Calculated properties

LAK + Boltzmann transport run on Cl/NiAl(100) (CsCl type, Al termination, 1 adatom/cell), 131 Å² surface cell (remark: the same calculation in r2SCAN missed its lab check on pure metals) finished: diffuseness 1 - p of electron scattering (share of drift momentum lost, 0 if specular) = 0.066, added resistivity times thickness per surface of a thick film = 0.74 μΩ cm nm, diffuse-scattering cross-section per defect = 5.8 Å², rise in resistivity times thickness over the clean surface's, scaled to one defect per nm² = 0.66 μΩ cm nm
LAK + Boltzmann transport run on hcp Ru(10-10) with an ordered adlayer of one O atom per primitive surface cell, cut with its top layer 0.78 Å above the next, primitive surface cell (remark: the same calculation in r2SCAN missed its lab check; the layer's order was imposed; the layer has no moiré or disorder to scatter from) finished: diffuseness 1 - p of electron scattering (share of drift momentum lost, 0 if specular) = 0.464, added resistivity times thickness per surface of a thick film (averaged over current directions) = 3.14 μΩ cm nm, added resistivity times thickness per surface of a thick film (current along [1-210]) = 3.55 μΩ cm nm, added resistivity times thickness per surface of a thick film (current along [0001]) = 2.71 μΩ cm nm